DFT results

Compound	Theory	Remark	Em of the substitutional Ag–Cu vacancy pair [eV]
Ag diffusion in bulk Cu	DFT-r2SCAN	this method missed its lab check	0.80